When a nitrogen atom occupying a carbon lattice site (N(C)) (site 2 of 4) in Nb2W5C7 in P-6m2 (x_N = 14.3%) is calculated with r2SCAN+SOC, the density of states within about 0.4 eV of the Fermi level is 0.260 states/eV per atom.

When MnCo2(001) surface in Cmcm (thickness t = 3.9 Å) is calculated with r2SCAN meta-GGA, the net moment is 2.48 μB/atom.

When Y3Rh2Ag in P4/mmm is calculated with MVS, the density of states within about 0.2 eV of the Fermi level is 0.592 states/eV per atom.

When Au substituting for Cu in AgCuF6 in R-3 (1 in 4) is calculated with DFT (PBEsol) (remark: doubtful: two programs disagree under PBEsol), the substitution energy is 0.84 eV.

When a neutral Sr vacancy in SrAg6As2 in P4/mmm (36-atom cell, from the pure elements) is calculated with HSE06 hybrid DFT (remark: doubtful: it includes the strain energy of another functional's geometry), the defect formation energy is 3.83 eV.

We ran r2SCAN meta-GGA on the (0001) surface of Ir4Co in R-3m (10.8 Å film) and found that its density of states within about 0.2 eV of the Fermi level is 1.136 states/eV per atom, its spin polarisation near the Fermi level is -14.72 % and its largest spin moment on one atom is 1.921 μB.

We ran r2SCAN+rVV10 on a sheet of MnNi2S6 in C2/m (1 layer) and found that its ionization energy is 5.92 eV.

We ran HSE06 hybrid DFT on TiNiAl2(001) surface in Cmcm (thickness t = 6.2 Å) (remark: doubtful: it includes the strain energy of another functional's geometry) and found that its surface energy is 2.41 J/m2.

When a neutral strontium monovacancy (V(Sr)) in SrGa2O4 in I-42d (28-atom supercell, referenced to the pure elements) is calculated with HSE06 hybrid DFT (remark: doubtful: it includes the strain energy of another functional's geometry), the defect formation energy is 10.42 eV.

We ran PET-OMat-S (machine-learned potential) on ScBi2S4Cl in C2/m and found that its lowest optical phonon at the zone centre (negative if imaginary) is 39.98 cm⁻¹.

We ran HSE06 hybrid DFT on a neutral scandium monovacancy (V(Sc)) (next to 1 S and 5 Se) in ordered Sc2S0.5Se2.5 in C2/m (30-atom simulation cell) and found that its density of states within about 0.4 eV of the Fermi level is 0.097 states/eV per atom.

We ran DFT (PBEsol) on the (110) surface of MgHf4N5 in I4/m (10.0 Å film) and found that its density of states within about 0.2 eV of the Fermi level is 0.338 states/eV per atom.

When a hafnium atom occupying an ytterbium lattice site (Hf(Yb)) in YbH2O2Cl in P21/m (x_Hf = 8.33%) is calculated with r2SCAN-L, the density of states within about 0.4 eV of the Fermi level is 0.085 states/eV per atom.

When Hf5TaRu6 in Immm is calculated with HSE06 hybrid DFT, the theoretical band gap is 0.00 eV.

When a tellurium atom occupying an antimony lattice site (Te(Sb)) in Ga4NP2Sb in Pmm2 (1 of 4 replaced) is calculated with HSE06 hybrid DFT, the density of states within about 0.4 eV of the Fermi level is 0.105 states/eV per atom.

When a sheet of Ti2ZrMoSe8 in C2/m (1 layer) is calculated with rVV10, the energy of formation is -0.82 eV/atom.

When KTlTe2 in I4/mcm is calculated with vdW-DF3-opt1, the bulk modulus is 21 GPa.

When a nickel atom occupying a zinc lattice site (Ni(Zn)) in LaZnC in C2/m (1 of 8 replaced) is calculated with HSE06 hybrid DFT, the density of states within about 0.4 eV of the Fermi level is 0.571 states/eV per atom.

We ran HSE06 hybrid DFT on a rhodium atom occupying a gallium lattice site (Rh(Ga)) (site 1 of 2) in monoclinic Ga2Se3 (x_Rh = 8.33%) and found that its theoretical gap between filled and empty levels is 0.905 eV.

We ran rev-vdW-DF2 on ordered Sn0.5Ge0.5SSe in P1 and found that its theoretical band gap is 0.30 eV.

When BaAgBiS3 in P21/m is calculated with DFT (PBEsol), the lowest optical phonon at the zone centre (negative if imaginary) is 37.50 cm⁻¹.

We ran BEEF-vdW on LuGaB2O5N in P1 (far pair) and found that its net spin moment of the cell is 2 μB and its largest spin moment on one atom is 0.566 μB.

We ran r2SCAN meta-GGA on neutral interstitial fluorine (F(i)) in MgY2S4 in Cmc21 (42-atom simulation cell) and found that its largest shift of a host atom is 0.448 Å.

We ran DFT (PBEsol) on Co3Cu in P4/mmm and found that its volume is 10.7 Å³/atom.

We ran HSE06 hybrid DFT on a neutral tellurium monovacancy (V(Te)) (site 1 of 2) in ordered ZnS0.75Te0.25 in Cm (32-atom supercell, referenced to the pure elements) and found that its defect formation energy is 2.84 eV.

We ran DFT (PBEsol) on a gallium atom occupying a platinum lattice site (Ga(Pt)) (site 1 of 2) in a sheet of ordered Hf0.5Ti0.5PtSe4 (1 of 4 replaced) and found that its lattice constant a is 6.151 Å, its lattice constant b is 7.061 Å, its height between the outermost atoms is 3.319 Å, its mean distance from the doped site to its 6 nearest neighbours is 2.598 Å and its change in area per atom is 0.079 %.

When neutral antisite aluminum on the hafnium sublattice (Al(Hf)) in HfNi4Al3 in P4/mmm (32-atom simulation cell) is calculated with r2SCAN+SOC, the density of states within about 0.4 eV of the Fermi level is 0.482 states/eV per atom.

When a neutral Y-on-Sc antisite (site 2 of 2) in YScN2 in C2/m (32-atom cell) is calculated with evGW@r2SCAN, the theoretical widest gap near the Fermi level is 0.616 eV and the theoretical gap between filled and empty levels is 0.616 eV.

We ran r2SCAN meta-GGA on a molybdenum atom occupying a lanthanum lattice site (Mo(La)) (site 1 of 2) in C-type La2O3 (1 of 16 replaced) and found that its net spin moment of the cell is 3 μB.

When ordered In0.4Al0.6As(010) surface in Cm (thickness t = 4.1 Å) is calculated with mBEEF, the theoretical band gap is 2.15 eV.

When a cadmium atom occupying an indium lattice site (Cd(In)) in ordered ZnIn1.5Al0.5O4 in R-3m (1 of 6 replaced) is calculated with PET-OMat-S (machine-learned potential), the substitution energy is 2.66 eV.

We ran optPBE-vdW on TaNb2Al in P4/mmm (remark: doubtful: it includes the strain energy of another functional's geometry) and found that its energy of formation is -0.16 eV/atom.